Compound  Case  Method  Result
fourth transition state in the aqueous cleavage of the Ge-O bond of Ge(OH)3-OGeH3 (a cluster model of GeO2) by water  3 further explicit waters, in pure water, associative path; at this point: Ge-O breaks  B3LYP-D4/C-PCM  length of the Ge–O bond to the leaving group 2.375 Å; abs(ν_imag) 74 cm^-1
fifth intermediate in the aqueous cleavage of the Ge-O bond of Ge(OH)2F-OSiH3 (a cluster model of SiGe's oxide) by HF with H3O⁺  3 further explicit waters, etchant at 1 mol/L, its parts already together, associative path; at this point: adduct  B3LYP-D4/C-PCM  length of the Ge–O bond to the leaving group 1.954 Å
third intermediate in the aqueous cleavage of the Ge-O bond of GeCl(OH)2-OGeH3 (a cluster model of GeO2) by water  3 further explicit waters, in pure water, associative path; at this point: adduct  B3LYP-D4/C-PCM  length of the Ge–O bond to the leaving group 1.924 Å
the second intermediate in the aqueous cleavage of the Ge-O bond of Ge(OH)3-OGeH3 (a cluster model of GeO2) by F⁻  3 further explicit waters, etchant at 1 mol/L, associative path; at this point: adduct  B3LYP-D4/C-PCM  length of the Ge–O bond to the leaving group 2.147 Å; new-bond length d(Ge–F) 1.857 Å; entering group–reaction centre–leaving group bond angle 169 deg
second transition state in the aqueous cleavage of the Ge-O bond of Ge(OH)2F-OSiH3 (a cluster model of SiGe's oxide) by OH⁻  3 further explicit waters, etchant at 1 mol/L, associative path; at this point: Ge-O breaks  B3LYP-D4/C-PCM  length of the Ge–O bond to the leaving group 2.775 Å; abs(ν_imag) 90 cm^-1
second transition state in the aqueous cleavage of the Ge-O bond of Ge(OH)3-OSiH3 (a cluster model of SiGe's oxide) by HF2⁻  3 further explicit waters, etchant at 1 mol/L, associative path; at this point: Ge-O breaks and H transfer  B3LYP-D4/C-PCM  length of the Ge–O bond to the leaving group 2.766 Å; abs(ν_imag) 56 cm^-1
second transition state in the aqueous cleavage of the Ge-O bond of Ge(OH)3-OGe(OH)3 (a cluster model of GeO2) by acid hydrolysis with H3O⁺  3 further explicit waters, etchant at 1 mol/L, associative path; at this point: H transfer  B3LYP-D4/C-PCM  length of the Ge–O bond to the leaving group 1.900 Å; abs(ν_imag) 427 cm^-1
first intermediate species in the splitting of the Ge–O linkage of Ge(OH)3–OGe(OH)3 (a molecular cluster model of GeO2) by HBr attack in water  3 further explicit waters, etchant at 1 mol/L, its parts already together, associative path; at this point: adduct  B3LYP-D4/C-PCM  length of the Ge–O bond to the leaving group 1.834 Å; new-bond length d(Ge–Br) 2.740 Å; entering group–reaction centre–leaving group bond angle 179 deg
TS2 for cleavage of the Ge–O bond of the GeO2 model cluster GeF3-OGe(OH)3 by HF in water  3 further explicit waters, etchant at 1 mol/L, associative path; at this point: Ge-O forms  B3LYP-D4/C-PCM  length of the Ge–O bond to the leaving group 1.788 Å; abs(ν_imag) 67 cm^-1; Ge-O distance (forming bond) 2.917 Å; attack angle relative to the bond to the leaving group 74 deg
gaseous Ge(O)H2  name: dihydridooxogermanium  ωB97X-D3(BJ)  r(Ge-O) 1.630 Å; center–ligand internuclear distance R(Ge–H) 1.536 Å; bond angle ∠(H–Ge–H) 113 deg; θ_H-Ge-O 123 deg
third intermediate in the aqueous cleavage of the Ge-O bond of GeCl(OH)2-OGeH3 (a cluster model of GeO2) by F⁻  3 further explicit waters, etchant at 1 mol/L, associative path; at this point: adduct  B3LYP-D4/C-PCM  length of the Ge–O bond to the leaving group 2.056 Å; new-bond length d(Ge–F) 1.854 Å; entering group–reaction centre–leaving group bond angle 175 deg
fourth intermediate in the aqueous cleavage of the Ge-O bond of GeF3-OSiH3 (a cluster model of SiGe's oxide) by HF  3 further explicit waters, etchant at 1 mol/L, associative path; at this point: adduct  B3LYP-D4/C-PCM  length of the Ge–O bond to the leaving group 2.064 Å
GeO2 cluster model Ge(OH)3-OGe(OH)3 at the first transition state of its NH3-facilitated Ge–O hydrolysis in water  3 further explicit waters, etchant at 1 mol/L, associative path; at this point: Ge-O forms and H transfer  B3LYP-D4/C-PCM  length of the Ge–O bond to the leaving group 1.803 Å; abs(ν_imag) 733 cm^-1; Ge-O distance (forming bond) 2.052 Å; attack angle relative to the bond to the leaving group 87 deg
second intermediate in Ge–O bond cleavage of Ge(OH)3-OGe(OH)3 (GeO2 cluster model) by HCl in water  3 further explicit waters, etchant at 1 mol/L, its parts already together, associative path; at this point: adduct  B3LYP-D4/C-PCM  length of the Ge–O bond to the leaving group 1.980 Å; new-bond length d(Ge–Cl) 2.338 Å; entering group–reaction centre–leaving group bond angle 179 deg
fourth transition state in the aqueous cleavage of the Ge-O bond of GeF3-OGe(OH)3 (a cluster model of GeO2) by H3PO4  3 further explicit waters, etchant at 1 mol/L, associative path; at this point: Ge-O breaks  B3LYP-D4/C-PCM  length of the Ge–O bond to the leaving group 2.557 Å; abs(ν_imag) 46 cm^-1
second intermediate in the aqueous cleavage of the Ge-O bond of Ge(OH)2F-OSiH3 (a cluster model of SiGe's oxide) by HF  3 further explicit waters, etchant at 1 mol/L, associative path; at this point: adduct  B3LYP-D4/C-PCM  length of the Ge–O bond to the leaving group 1.819 Å
solute Ge(OH)3-OGeH3 in liquid H2O  unreacted, with the bond to be attacked shown as a dash  B3LYP-D4/C-PCM  length of the Ge–O bond to the leaving group 1.753 Å
fourth transition state in the aqueous cleavage of the Ge-O bond of GeF3-OSiH3 (a cluster model of SiGe's oxide) by HF2⁻  3 further explicit waters, etchant at 1 mol/L, associative path; at this point: Ge-O breaks  B3LYP-D4/C-PCM  length of the Ge–O bond to the leaving group 3.351 Å; abs(ν_imag) 55 cm^-1
fourth transition state in the aqueous cleavage of the Ge-O bond of Ge(OH)F2-OGe(OH)3 (a cluster model of GeO2) by HCl  3 further explicit waters, etchant at 1 mol/L, its parts already together, associative path; at this point: Ge-O breaks  B3LYP-D4/C-PCM  length of the Ge–O bond to the leaving group 3.243 Å; abs(ν_imag) 39 cm^-1
the third transition state in the aqueous cleavage of the Ge-O bond of GeF3-OSiH3 (a cluster model of SiGe's oxide) by water  3 further explicit waters, in pure water, associative path; at this point: 2 H transfers  B3LYP-D4/C-PCM  length of the Ge–O bond to the leaving group 1.923 Å; abs(ν_imag) 392 cm^-1
the intermediate in the aqueous cleavage of the Ge-O bond of Ge(OH)3-OGe(OH)3 (a cluster model of GeO2) by F⁻  3 further explicit waters, etchant at 1 mol/L, associative path; at this point: adduct  B3LYP-D4/C-PCM  length of the Ge–O bond to the leaving group 1.863 Å; new-bond length d(Ge–F) 1.894 Å; entering group–reaction centre–leaving group bond angle 179 deg
intermediate in the aqueous cleavage of the Ge-O bond of GeH(GeH3)2-OH (a cluster model of germanium) by H3PO4  3 further explicit waters, etchant at 1 mol/L, associative path; at this point: adduct  B3LYP-D4/C-PCM  length of the Ge–O bond to the leaving group 2.520 Å